Q: What does r²SCAN+rVV10 give for the reaction La-O-H* + ZnEt2 → La-O-ZnEt* + C2H6 (next cycle's ligand exchange; following O-H* + LaCp3 → O-La(C5H5)2* + CpH and then O-La(C5H5)2* + H2O → O-La(C5H5)(OH)* + CpH and then O-La(C5H5)(OH)* + H2O → O-La(OH)2* + CpH; the grafted La is bonded to two O and two OH of the surface) on α-cristobalite SiO2(101) with 4.9 single silanols per nm² (1.63 nm² cell) (remark: the starting surface has a lower form)?
A: The highest occupied level of the slab (after the step, with any gaseous product gone, relative to vacuum) is -5.77 eV, the lowest unoccupied level of the slab (after the step, with any gaseous product gone, relative to vacuum) is -1.31 eV and the change in the cell's outward dipole (after the step, with any gaseous product gone, from the surface before the step) is 0.21 e Å.